Q: What does revTPSS give for ZnCo$_{2}$O$_{4}$ [Fd$\bar{3}$m, cubic] (remark: without LO-TO splitting)?
A: The highest phonon wavenumber at q = 0 (without LO–TO splitting) is 696 1/cm.
When ZnCo2O4 (spinel, Fd-3m) is measured, the highest zone-centre phonon is 686.31 cm⁻¹ (A1g, highest Raman mode, cation-disordered electrodeposited film, Raman spectroscopy).